SrY$_5$Se$_6$ (C2/m) / r2SCAN+rVV10 / ΔE$_f$ -2.08 eV per atom
C$_{34}$H$_{20}$F$_4$O$_2$ (P-1) / r2SCAN+rVV10 / ΔE$_f$ -0.15 eV per atom
NiPd$_3$Sb$_2$ (Cmc2$_1$) / r2SCAN / ΔE$_f$ -0.35 eV per atom
Ca$_2$Cu$_5$Zn$_4$ (Fmmm) / r2SCAN / ΔE$_f$ -0.16 eV per atom
MgHf5Co6 (Immm) / r2SCAN / ΔE$_f$ -0.35 eV per atom
Ti$_5$Pd$_4$Pt (P4/mmm) / r2SCAN / ΔE$_f$ -0.64 eV per atom
Rb2InNpO6 (Fm-3m) / r2SCAN / ΔE$_f$ -2.30 eV per atom
Rb$_2$PuSbTe$_4$ (P2/m) / r2SCAN+rVV10 / ΔE$_f$ -1.02 eV per atom
CaZnGe (Pnma) / r2SCAN / ΔE$_f$ -0.59 eV per atom
sodium zinc phosphate (NaZnPO$_4$) (I-4) / r2SCAN / ΔE$_f$ -2.27 eV per atom
La5Ag2In (I4/mcm) / r2SCAN / ΔE$_f$ -0.31 eV per atom
La$_3$Co$_4$Ga$_4$ (I-43m) / r2SCAN / ΔE$_f$ -0.39 eV per atom
Zn$_2$SnS$_4$ (P-42m) / r2SCAN / ΔE$_f$ -0.72 eV per atom
C$_{11}$H$_{16}$Cl$_2$CuN$_4$ (P-1) / r2SCAN+rVV10 / ΔE$_f$ -0.17 eV per atom
Y2WCrC3 (Cm) / r2SCAN / ΔE$_f$ -0.35 eV per atom
Sr$_5$Cu (Cm) / r2SCAN / ΔE$_f$ 0.04 eV per atom
Cu$_{10}$Mn$_2$Sb$_4$S$_{13}$ (I-42m) / r2SCAN / ΔE$_f$ -0.38 eV per atom
LaAgZnGe2 (I-4m2) / r2SCAN / ΔE$_f$ -0.50 eV per atom
RbInICl (R3m) / r2SCAN+rVV10 / ΔE$_f$ -1.30 eV per atom
La$_4$Mg$_5$Sn$_6$ (Cmc2$_1$) / r2SCAN / ΔE$_f$ -0.69 eV per atom
SnI$_3$Cl (P2$_1$) / r2SCAN+rVV10 / ΔE$_f$ -0.57 eV per atom
YMgAu$_4$ (C2/m) / r2SCAN / ΔE$_f$ -0.68 eV per atom
TlGeICl$_2$ (Cm) / r2SCAN+rVV10 / ΔE$_f$ -0.85 eV per atom
Ba2Rh2In3 (C2/m) / r2SCAN / ΔE$_f$ -0.55 eV per atom
LaMg$_3$Zn$_2$ (C2/m) / r2SCAN / ΔE$_f$ -0.20 eV per atom
Sc2MgC (R-3m) / r2SCAN / ΔE$_f$ -0.45 eV per atom
Ag4Au (C2/m) / r2SCAN / ΔE$_f$ -0.04 eV per atom
C$_7$H$_7$IO$_3$ (P2$_1$/c) / r2SCAN+rVV10 / ΔE$_f$ -0.31 eV per atom
BiTiSbO6 (P312) / r2SCAN / ΔE$_f$ -2.09 eV per atom
Sr$_2$ScHfO$_6$ (C2/m) / r2SCAN / ΔE$_f$ -3.33 eV per atom
Ag$_5$F$_6$ (C2/m) / r2SCAN / ΔE$_f$ -1.18 eV per atom
Na$_2$MgO$_2$ (P2$_1$/c) / r2SCAN / ΔE$_f$ -1.97 eV per atom